compound & system & functional & remark & result \\
\hline
amorphous HfO2 with 6.7 OH per nm² & reaction O-H* + ZrCl4 → O-ZrCl3* + HCl at a full inhibitor layer of butanethiol (bound by BuSH + OH* → C4H9S* + H2O; 3.3 per nm²), less one molecule per cell,, 1.19 nm² cell & ωB97M-V//r²SCAN+rVV10 & not checked against measurements; one patch of a glass that a learned potential made & energy of the adsorbed products relative to the separated reactants -0.84 eV \\
pristine TiN(100) & reaction Co(CO)3(NO) → Co(CO)3* + NO*, slab cell with a surface area of 1.16 nm² & RPBE//r²SCAN+rVV10 & not checked against measurements & adsorbed-product state energy with respect to the isolated reactants (with annealing of the surface) -0.75 eV \\
methyl-terminated amorphous SiO₂ with residual OH (2.8 Si-CH₃ and 1.4 OH per nm²), a model of SiOCH & reaction O-H* + Cu(dmap)2 → O-Cu(dmap)* + Hdmap (Cu(dmap)2 = bis(1-dimethylamino-2-propoxo)copper), slab cell with a surface area of 1.45 nm² & r²SCAN+rVV10 & not checked against measurements; one patch of a glass that a learned potential made; the slab may have a lower form & energy of the adsorbed products relative to the separated reactants -1.12 eV; reaction energy from the separated reactants to the separated products 0.06 eV; energy cost of desorbing the volatile by-product 1.18 eV \\
clean Cu(111) & reaction C8H17S* + H2 → OctSH + H* at a full inhibitor layer of 1-octanethiol (bound by OctSH → C8H17S* + ½ H2; 6.1 per nm²), slab cell with a surface area of 1.48 nm² & rev-vdW-DF2//r²SCAN+rVV10 & r2SCAN+rVV10 missed its lab check on layers' densities and losses & energy of the adsorbed products relative to the separated reactants 0.75 eV; reaction energy from the separated reactants to the separated products 2.11 eV; overall energy change from isolated reactants to isolated products (with annealing of the surface) 1.88 eV; energy cost of desorbing the volatile by-product 1.36 eV \\
clean Mo(110) & reaction CoCp(CO)2 → Co(C5H5)(CO)* + CO* (CoCp(CO)2 = dicarbonyl(cyclopentadienyl)cobalt), slab cell with a surface area of 1.12 nm² & r²SCAN+rVV10 & not checked against measurements & adsorbed-product state energy with respect to the isolated reactants (with annealing of the surface) -4.92 eV \\
amorphous MoO₃ with an OH density of 4.1 nm⁻², as a model of native Mo oxide & reaction O-H* + MoO2Cl2 → O-MoO2Cl* + HCl at a full inhibitor layer of bis(dimethylamino)dimethylsilane (bound by SiMe2(NMe2)2 + H* → SiC4H12N* + C2H7N; 2.0 per nm²), slab cell with a surface area of 1.46 nm² & rev-vdW-DF2//r²SCAN+rVV10 & not checked against measurements; one patch of a glass that a learned potential made & energy of the adsorbed products relative to the separated reactants -0.15 eV; reaction energy from the separated reactants to the separated products 0.13 eV \\
clean W(110) & reaction MoO2Cl2 → MoO2Cl* + Cl* at a full inhibitor layer of butanethiol (bound by BuSH → C4H9S* + ½ H2; 6.1 per nm²), slab cell with a surface area of 1.48 nm² & r²SCAN+rVV10 & not checked against measurements; the inhibitors move aside, over an unknown barrier & energy of the adsorbed products relative to the separated reactants -1.21 eV \\
Si(100)(2×1) saturated with one OH/H pair per dimer (all OH on one side of the row) & reaction O-H* + Hf(MeCp)2Me(OMe) → O-Hf(MeCp)2Me* + MeOH (Hf(MeCp)2Me(OMe) = methoxo(methyl)bis(methylcyclopentadienyl)hafnium), slab cell with a surface area of 1.18 nm² & r²SCAN+rVV10 & not checked against measurements & energy of the adsorbed products relative to the separated reactants -1.21 eV; reaction energy from the separated reactants to the separated products -0.49 eV; energy cost of desorbing the volatile by-product 0.72 eV \\
clean Ru(0001) & reaction Ru(EtCp)2 → C14H17Ru* + H* (by C-H scission; Ru(EtCp)2 = bis(ethylcyclopentadienyl)ruthenium) at a full inhibitor layer of butyl(dimethylamino)dimethylsilane (bound by SiMe2(nBu)(NMe2) → SiC8H20N* + ½ H2; 1.9 per nm²), slab cell with a surface area of 1.57 nm² & r²SCAN+rVV10 & not checked against measurements; the inhibitors move aside, over an unknown barrier & energy of the adsorbed products relative to the separated reactants -0.48 eV \\